Calculated properties

| formula | system | theory | shortest interfacial N-Pd bond, adsorbate N to substrate Pd [Å] |
|---|---|---|---|
| HN(CH3)2 on clean Pd(111) | molecular adsorbate, areal density 0.95 nm⁻² | vdW-DF2 | 2.28 |